Calculated properties

According to r2SCAN, a C-on-Si antisite defect paired with interstitial H in 4H-SiC (4H polytype, charge +1, Cs symmetry, local vibrational mode: the 2nd highest of 6) (remark: may lie within the host's longitudinal optical band) has a deuterium isotopic shift Δν in the harmonic approximation (D substituted for the defect H) of -6.0 cm^-1, a H/D wavenumber ratio in the harmonic approximation on deuteration of the defect of 1.006 and a harmonic vibrational frequency shift on substituting ¹³C for the defect's ¹²C of -15.4 cm^-1.
According to r2SCAN, C on the Si site paired with N on the O site in α-quartz SiO$_{2}$ (#154) (charge 0, C1 symmetry, local vibrational mode: the 3rd highest of 4, in a phonon gap) (remark: its lab check passed, but had no case like this; may lie within the host's longitudinal optical band) has a harmonic vibrational frequency shift on substituting ¹³C for the defect's ¹²C of -10.1 cm^-1 and a harmonic ¹⁴N → ¹⁵N isotope shift for the defect N atom of -2.6 cm^-1.
At the r2SCAN level, interstitial O paired with interstitial O in Si (charge 0, Cs symmetry, local vibrational mode: the 2nd highest of 4, an asymmetric Si-O-Si stretch) shows a change in harmonic vibrational wavenumber when oxygen-18 replaces both oxygen-16 atoms of the defect of -44.7 cm^-1.
According to r2SCAN, Ba on the Hf site paired with Si on the Hf site in m-HfO$_{2}$ (charge -2, C1 symmetry, local vibrational mode: the 2nd highest of 2, mainly a stretch of O-Si) (remark: its lab check passed, but had no case like this) has a ²⁸Si→³⁰Si isotope shift of the harmonic frequency for the defect's Si atom of -9.2 cm^-1 and a change in harmonic vibrational frequency on ¹⁸O labelling of one ¹⁶O lying 1.64 Å from the Si of the defect of -26.6 cm^-1.
According to r2SCAN, C on the Si site in β-Si$_{3}$N$_{4}$ (#176) (charge 0, Cs symmetry, local vibrational mode: the highest of 3, in a phonon gap) (remark: its lab check passed, but had no case like this) has a harmonic vibrational frequency shift on substituting ¹³C for the defect's ¹²C of -8.5 cm^-1 and a harmonic wavenumber shift Δν for ¹⁵N-for-¹⁴N substitution at one nitrogen atom 1.54 Å from the defect's carbon of -4.4 cm^-1.
According to r2SCAN, a vacancy of Ga next to interstitial H in β-Ga2O3 (C2/m) (charge -1, at a 4-fold site of Ga, Cs symmetry, local vibrational mode: the highest of 2, mainly a stretch of O-H) has a deuterium isotopic shift Δν in the harmonic approximation (D substituted for the defect H) of -973.0 cm^-1, a H/D wavenumber ratio in the harmonic approximation on deuteration of the defect of 1.374 and a change in harmonic vibrational frequency on ¹⁸O labelling of one ¹⁶O lying 0.97 Å from the H of the defect of -11.6 cm^-1.
According to r2SCAN, the Zr vacancy paired with interstitial H in monoclinic ZrO$_{2}$ (charge -3, C1 symmetry, local vibrational mode: the 2nd highest of 2, a bend or wag of H across its bond to O) (remark: the structure may be metastable in r2SCAN) has a change in harmonic vibrational frequency on ¹⁸O labelling of one ¹⁶O lying 0.98 Å from the H of the defect of -3.2 cm^-1.
According to r2SCAN, the Ga vacancy paired with interstitial H in GaN (charge -1, C1 but nearly Cs symmetry, local vibrational mode: the 4th highest of 4, mostly of atoms other than the defect's H, in a phonon gap) (remark: its lab check passed, but had no case like this) has a deuterium isotopic shift Δν in the harmonic approximation (D substituted for the defect H) of -11.1 cm^-1, a H/D wavenumber ratio in the harmonic approximation on deuteration of the defect of 1.024 and a harmonic wavenumber shift Δν for ¹⁵N-for-¹⁴N substitution at one nitrogen atom 1.03 Å from the defect's hydrogen of -11.0 cm^-1.
According to r2SCAN, C on the Al site paired with Ca on the Al site in alpha-Al$_{2}$O$_{3}$ (#167) (charge 0, C1 symmetry, local vibrational mode: the 2nd highest of 3) (remark: its lab check passed, but had no case like this) has a harmonic vibrational frequency shift on substituting ¹³C for the defect's ¹²C of -37.4 cm^-1 and a change in harmonic vibrational frequency on ¹⁸O labelling of one ¹⁶O lying 1.29 Å from the C of the defect of -11.5 cm^-1.
At the r2SCAN level, C on the O site paired with Si on the Hf site in monoclinic ordered Hf$_{0.5}$Zr$_{0.5}$O$_{2}$ (#7) (polar orthorhombic phase, Hf and Zr in alternate (001) planes, charge +4, at a 4-fold site of O, C1 symmetry, local vibrational mode: the 3rd highest of 5, mainly a stretch of O-Si) (remark: its lab check passed, but had no case like this) shows a ²⁸Si→³⁰Si isotope shift of the harmonic frequency for the defect's Si atom of -9.5 cm^-1 and a change in harmonic vibrational frequency on ¹⁸O labelling of one ¹⁶O lying 1.66 Å from the Si of the defect of -33.4 cm^-1.